DFT results

r2SCAN meta-GGA predicts that Zr4Pd2N in Fd-3m has a shear modulus of 62 GPa and a Young's modulus of 165 GPa.